Computed values

YAG (YAG), Pd dopant on an Al site, at the 16a Wyckoff position with 6 O nearest neighbours, average distance 1.92 Å | r2SCAN meta-GGA | closest palladium–oxygen distance, charge state +1: 2.00 Å | displacement of Pd from the lattice site in charge state +1: 0.00 Å | closest palladium–oxygen distance, charge state 0: 2.03 Å | displacement of Pd from the lattice site in charge state 0: 0.00 Å | closest palladium–oxygen distance, charge state -1: 2.19 Å | displacement of Pd from the lattice site in charge state -1: 0.00 Å
tetragonal barium titanate, Pd dopant on a Ba site | HSE06 hybrid DFT (remark: the perfect host is probably unstable at 0 K) | closest palladium–oxygen distance, charge state -1: 2.17 Å | displacement of Pd from the lattice site in charge state -1: 0.55 Å | closest palladium–oxygen distance, charge state -2: 2.65 Å | displacement of Pd from the lattice site in charge state -2: 0.49 Å